Simulation summary

With optB88-vdW//rev-vdW-DF2, we obtain for NHNH* dissociation to NHN* + H* at the (100) surface of rhodium (remark: not checked against measurements) a reaction energy with each species adsorbed separately of 0.13 eV.
Calculations on the reaction H2O* → OH* + H* on Ir(111) precovered with 2.9 CH2CHCH2 per nm² (1.03 nm² cell) with r2SCAN+rVV10//rev-vdW-DF2 (remark: not checked against measurements) yield a reaction energy with each species adsorbed separately of -0.23 eV.
With optB88-vdW//rev-vdW-DF2, we obtain for Ni(C$_{2}$H$_{5}$)Cl* + H* → NiCl* + C$_{2}$H$_{6}$* on Al-terminated Ni$_{2}$Al$_{3}$(10$\bar{1}$1) (remark: this method puts whole depositions too far uphill) a reaction energy with each species adsorbed separately of 0.10 eV.
With optB88-vdW//rev-vdW-DF2, we obtain for the decomposition of surface-bound HCHO to surface-bound HCO and H on Mo(110) with 1.7 coadsorbed C$_{6}$H$_{6}$ per nm² (simulation cell of 1.75 nm² in the surface plane) (remark: not checked against measurements) a reaction energy with each species adsorbed separately of -0.47 eV.
Calculations on scission of surface-bound AlH(CH$_{3}$)$_{2}$Cl into surface-bound AlH(CH$_{3}$)Cl and CH$_{3}$ on the Al/Ru termination of RuAl(110) with rev-vdW-DF2 (remark: this method puts whole depositions too far uphill) yield a reaction energy with each species adsorbed separately of -0.77 eV.
With rev-vdW-DF2, we obtain for the reaction Ni(CH3C(CH2)CH3)* → Ni* + CH3C(CH2)CH3* on Al-terminated NiAl(100) (remark: this method puts whole depositions too far uphill) a reaction energy with each species adsorbed separately of -0.01 eV.
With r2SCAN+rVV10//rev-vdW-DF2, we obtain for the reaction Al(Me-amd)Cl* → Al(Me-amd)* + Cl* on Al/Cu-terminated η2-CuAl(001) (axes b < c < a) (Me-amd: N,N'-dimethylacetamidinate) (remark: this method puts whole depositions too far uphill) a reaction energy with each species adsorbed separately of 0.95 eV.
Calculations on the reaction PH2* → PH* + H* (decomposition of an adsorbed fragment; the group's H moves to a surface Si atom that is two bonds from its site) at the two atoms of one dimer (Si-PH2 and Si-H) on otherwise clean Si(001)-2×1, with one C atom in the nearest like top site that isn't bonded to the site (2.36 nm² cell) with rev-vdW-DF2//r2SCAN+rVV10 (remark: not checked against measurements; a bare dimer is flat rather than buckled in some state; its electronic state is in doubt) yield a reaction energy (negative = exothermic) of 0.41 eV.
With rev-vdW-DF2, we obtain for the reaction CH3CH2OH* → CH3CHOH* + H* on Ru(0001) precovered with 1.9 (Cp) per nm² (1.59 nm² cell) (remark: not checked against measurements) a reaction energy with each species adsorbed separately of -0.12 eV.
With RPBE//rev-vdW-DF2, we obtain for the reaction Al(C2H5)3F* → Al(C2H5)3* + F* on Al-terminated D023-ZrAl3(110) (remark: this method puts whole depositions too far uphill) a reaction energy with each species adsorbed separately of 0.33 eV.